Calculated properties

Al<sub>2</sub>CS in P-4m2, no. 115, at 3 GPa / AK13 / computed bandgap energy 1.2 eV